First-principles data

compound & space group & system & theory & remark & calculated band gap [eV] & observed \\
\hline
Ga₃Co₄Ta (100) surface & No. 139 & 6.1 Å film & HSE & - & 0.0 & - \\
Pt₃Rh₄Fe₂ & No. 12 & - & TM & not the ground state & 0.0 & - \\
YLa₂Mg & No. 12 & - & r²SCAN & - & 0.0 & - \\
FeBa₃C₄ & No. 2 & - & PBEsol+DMFT & - & 0.0 & - \\
SnAg₂Y₂ & No. 127 & - & GGA-PBEsol & - & 0.0 & - \\
PdRu₅Zr₆ (001) surface & No. 71 & 20.7 Å film & HISS & - & 0.0 & - \\
SiTe₂ & No. 14 & - & HSE06+D3 & - & 1.6 & - \\
La₂Te₃ & No. 70 & - & HSEsol & - & 1.7 & La2Te3 (I-43d): band gap = 1.4 eV \\